DLPNO-CCSD(T)/CBS//B3LYP-D4 plus ωB97M-V/SMD solvation predicts that the cleavage of the Si–Si bond in the Si cluster model SiH$_{2}$(OH)-SiH(SiH$_{3}$)$_{2}$ by HF in water (explicit solvation by 3 further H2O, 1 mol dm⁻³ etchant, by an associative mechanism) (remark: this method missed its lab check) has a ΔG$_{RC}$ relative to isolated reactants (T = 25 °C) of 24.1 kJ mol⁻¹, an activation free energy ΔG‡ from the isolated reactants to TS1 at 25 °C (H transfer with formation of the Si-F bond) of 67.2 kJ mol⁻¹, a G$_{rel}$ of the 1st intermediate (adduct, T = 25 °C, referenced to separated reactants) of 58.9 kJ mol⁻¹, a Gibbs energy change from the separated reactants to transition state 2 (Si–Si bond scission) at 25 °C of 75.0 kJ mol⁻¹, a relative Gibbs energy ΔG of INT2 (bond cleaved, incoming group bound to the central atom, 25 °C, separated reactants as zero) of 59.7 kJ mol⁻¹ and a ΔG‡ of TS3 (step with 3 H transfers) with respect to the separated reactants at 25 °C of 72.2 kJ mol⁻¹.